Compound & Symmetry & Case & Method & Remark & Result & lab value \\
\hline
Ti3Co13 & P-6m2 & - & MACE-MPA-0 (machine-learned potential) & - & lowest optical phonon frequency at Γ (imaginary shown as negative) 85.30 cm^-1 & - \\
cubic Rb₂LiInH₆ & Fm3̄m, No. 225 & - & DFT-PBEsol & - & lowest optical phonon frequency at Γ (imaginary shown as negative) 100.4 cm^-1 & - \\
orthorhombic Zr₂PtSi₂ & Immm, No. 71 & - & DFT-PBEsol & - & lowest optical phonon frequency at Γ (imaginary shown as negative) 116.4 cm^-1 & - \\
Li6AsBi & P-6m2 & - & PET-OMat-S+D3(BJ) (machine-learned potential) & - & lowest optical phonon frequency at Γ (imaginary shown as negative) 59.53 cm^-1 & - \\
rhombohedral LuAuO₂ & R3̄m, No. 166 & - & SevenNet-l3i5 (machine-learned potential) & - & lowest optical phonon frequency at Γ (imaginary shown as negative) 77.89 cm^-1 & - \\
rhombohedral Pb₂CdSn₂S₅ & R3̄m, No. 166 & - & PET-OMat-S (machine-learned potential) & - & lowest optical phonon frequency at Γ (imaginary shown as negative) 29.95 cm^-1 & - \\
cubic Lu₃TlC & Pm3̄m, No. 221 & - & DFT-r2SCAN & - & lowest optical phonon frequency at Γ (imaginary shown as negative) 78.88 cm^-1 & - \\
orthorhombic Sn₁₃C & Imm2, No. 44 & - & PET-OMAD-S (machine-learned potential) & - & lowest optical phonon frequency at Γ (imaginary shown as negative) 24.01 cm^-1 & - \\
tetragonal Ti₂CrMo & P4/mmm, No. 123 & - & MACE-MPA-0 (machine-learned potential) & - & lowest optical phonon frequency at Γ (imaginary shown as negative) 137.9 cm^-1 & - \\
monoclinic SrCaSnPbTe₄ & P2/m, No. 10 & - & DFT-PBEsol & - & lowest optical phonon frequency at Γ (imaginary shown as negative) 36.28 cm^-1 & - \\
tetragonal ordered Ta₀.₂Nb₀.₈Mo & P4/mmm, No. 123 & - & PET-OMat-S (machine-learned potential) & - & lowest optical phonon frequency at Γ (imaginary shown as negative) 40.24 cm^-1 & - \\
trigonal Ba₂ScAl₃O₈ & P3, No. 143 & - & DFT-PBEsol & - & lowest optical phonon frequency at Γ (imaginary shown as negative) -65.53 cm^-1 & - \\
tetragonal GaAl₄As₄Sb & I4̄m2, No. 119 & - & GFN1-xTB (tight binding) & - & lowest optical phonon frequency at Γ (imaginary shown as negative) -29.75 cm^-1 & - \\
VCr2Mn3 & P4/mmm & - & MACE-MPA-0 (machine-learned potential) & - & lowest optical phonon frequency at Γ (imaginary shown as negative) 104.6 cm^-1 & - \\
alpha-UH₂O₄ & - & biaxially strained by +3% in the (100) plane, cell otherwise fixed & DFT-PBEsol & - & lowest optical phonon frequency at Γ (imaginary shown as negative) 52.70 cm^-1; ε∞ (isotropic average) 4.116; n_avg (long-wavelength limit, mean over directions) 2.029 & unstrained UH2O4 (β, Pbca): refractive index = 1.78 (at 589 nm, greatest principal value) \\
tetragonal ZrPt₂Si₃ & I4/mmm, No. 139 & - & MACE-MPA-0 (machine-learned potential) & - & lowest optical phonon frequency at Γ (imaginary shown as negative) -143.6 cm^-1 & - \\
HgCdSSe & P3m1 & - & Stillinger-Weber (force field) & - & lowest optical phonon frequency at Γ (imaginary shown as negative) 41.80 cm^-1 & - \\
trigonal CsLiHg₄Bi₂ & P3m1, No. 156 & - & MACE-MPA-0 (machine-learned potential) & - & lowest optical phonon frequency at Γ (imaginary shown as negative) 13.69 cm^-1 & - \\
cubic RbKZnS & F4̄3m, No. 216 & - & DFT-HSE06 & - & lowest optical phonon frequency at Γ (imaginary shown as negative) 65.34 cm^-1 & - \\
hexagonal FeNi₅ & P6̄2m, No. 189 & - & SevenNet-0 (machine-learned potential) & - & lowest optical phonon frequency at Γ (imaginary shown as negative) 135.9 cm^-1 & - \\
triclinic C₆H₁₆Cu₂N₂O₁₂ & P1̄, No. 2 & at a pressure of 1.5 GPa & HSE06+D3(BJ) & - & lowest optical phonon frequency at Γ (imaginary shown as negative) 53.61 cm^-1 & - \\
Ti4Mn2Ir4NiPtAl4 & I-42m & - & MACE-MPA-0 (machine-learned potential) & - & lowest optical phonon frequency at Γ (imaginary shown as negative) 82.05 cm^-1 & - \\
monoclinic AgSbS₁₆F₆ & C2/c, No. 15 & - & HSE06+D3(BJ) & - & lowest optical phonon frequency at Γ (imaginary shown as negative) 26.56 cm^-1 & - \\
rhombohedral TaNb₂W₄Cr & R3̄m, No. 166 & - & MACE-MPA-0 (machine-learned potential) & - & lowest optical phonon frequency at Γ (imaginary shown as negative) 113.6 cm^-1 & - \\
monoclinic Li₂LaSbTe₃S & Pm, No. 6 & - & PET-OMat-S+D3(BJ) (machine-learned potential) & - & lowest optical phonon frequency at Γ (imaginary shown as negative) 42.88 cm^-1 & - \\
UHg2 & P6/mmm & - & DFT-r2SCAN & doubtful & lowest optical phonon frequency at Γ (imaginary shown as negative) 48.21 cm^-1 & - \\
cubic Mn₃Cr₅ & Im3̄m, No. 229 & - & PET-OMat-S (machine-learned potential) & - & lowest optical phonon frequency at Γ (imaginary shown as negative) -60.00 cm^-1 & - \\
tetragonal Tl₂CdGeS₄ & I4̄2m, No. 121 & - & DFT-PBEsol & - & lowest optical phonon frequency at Γ (imaginary shown as negative) 24.06 cm^-1 & - \\
LiZrNO & Pmmn & - & DFT-PBEsol & - & lowest optical phonon frequency at Γ (imaginary shown as negative) 124.8 cm^-1 & - \\
cubic barium disilicide & - & biaxially strained by +0.75% in the (001) plane & SevenNet-0 (machine-learned potential) & - & lowest optical phonon frequency at Γ (imaginary shown as negative) 32.73 cm^-1 & - \\
HfPd2In & P4/mmm & - & DFT-PBEsol & - & lowest optical phonon frequency at Γ (imaginary shown as negative) 88.21 cm^-1 & - \\
rhombohedral MgHg₂ZnTe₄ & R3m, No. 160 & - & DFT-PBEsol & - & lowest optical phonon frequency at Γ (imaginary shown as negative) 18.09 cm^-1 & - \\